First-principles data

| crystal | space group | method | result |
|---|---|---|---|
| C3GeMo3Sn | Amm2 | HSE06 | formation energy 0.62 eV/atom |
| barium zinc germanide (BaZnGe3) | I4mm | WC | average DOS within approximately ±0.2 eV of the Fermi level 0.312 states/eV per atom |